crystal, symmetry, case, method, remark, result
orthorhombic La5N4F, Immm, -, HSE06, -, calculated band gap 0.00 eV
Sc8C5, C2/m, (31-2) surface, r²SCAN+rVV10, -, surface energy 1.46 J/m²
DyCuOSe, P4/nmm, -, derived from a search for surface states (r²SCAN), may differ on a face or cut of like energy; 4f levels left out, share of the crystal's semilocal gap that the face keeps 74 %
tetragonal GaCd2CuSe4, I-42m, -, r²SCAN+rVV10, -, density 5.64 g/cm³; energy above competing phases 21 meV/atom; cohesive energy 3.20 eV/atom
Hg2CdTe2Se, Cmc21, -, r2SCAN, -, magnetic moment 0.00 μB per atom
Pt2CuAl, P4/mmm, -, r2SCAN, -, shear modulus 92 GPa; Young's modulus 242 GPa
rhombohedral YLa3O6, R-3, copper in an interstitial position (Cu_i), "the study of a defect (r²SCAN, against HSE06's band edges)", -, "defect's formation energy in mid-gap, under the growth that favours it 1.75 eV; interstitial's formation energy in mid-gap, from its element 1.75 eV"
tetragonal BeCd3S4, I-42m, -, r2SCAN, -, magnetic moment 0.00 μB per atom
half-Heusler SnNiTi, -, -, HSE06, -, calculated band gap 0.61 eV
tetragonal CePbN, P4/nmm, (001) surface, RPBE, -, adsorption energy of O by RPBE 1.031 eV
monoclinic CaCrP2O8, C2/m, -, "PET-OMat corrected by r²SCAN+U, by classical dynamics", an upper limit, "log10 of O's tracer diffusion coefficient (or its upper limit) at 1200 K with 2% of its sites empty, in dynamics under a potential corrected by DFT -7.56 cm²/s; log ionic conductivity of O (or its upper limit) at 1200 K with 2% of its sites empty -2.30 log₁₀ of S/cm"
Li5YS4, Immm, -, r2SCAN, -, density 2.26 g/cm³; energy above competing phases 44 meV/atom; cohesive energy 4.09 eV/atom